Calculated properties

crystal & system & functional & remark & energy change on reaction, starting from the free gas and the gas-free glass (negative when favoured) [eV] \\
\hline
amorphous La2Hf2O7 & reaction La-O + HF → La-F + H-O of one molecule with one La-O bond, at one 2.58 Å bond picked as typical, with the attacked La bonded to 9 O, and the leaving O to 2 Hf and 2 La at angles of 92°, 98° and 140° to the bond & rev-vdW-DF2 on r2SCAN+rVV10 geometries & the same calculation in r2SCAN+rVV10 missed its lab check on reaction energies; a learned potential made the glass; other bonds change too; the search is unsure in glasses with a metal; the molecule falls apart with no barrier; the attacked bond doesn't fully break & -0.58 \\